We ran PBE+D3(BJ) on Sb at the Mo position (site 2 of 2) in hexagonal ordered W₀.₂₅Mo₀.₇₅S₂ (P-6m2, no. 187) (site fraction 1/12) and found that its cell spin magnetic moment is 0.948 μB and its largest local magnetic moment (spin contribution) is 0.187 μB.

When orthorhombic ordered WS₁.₅Se₀.₅ (Pmn2₁, no. 31) is calculated with LDA, the theoretical band gap E_g is 0.65 eV.

When CdHgZn2Se2S2 (Pm) is calculated with PBEsol, the mass per unit volume is 5.859 g/cc, the average nearest-neighbor distance is 2.417 Å, the cell parameter a is 6.984 Å, the unit-cell edge length b is 4.044 Å, the unit-cell edge length c is 7.074 Å and the interaxial angle β in the conventional cell is 109.2 °.

We ran r2SCAN+D3(BJ) on monoclinic SSe₂Th (Pm, no. 6) and found that its average volume per atom is 28.1 Å3/atom.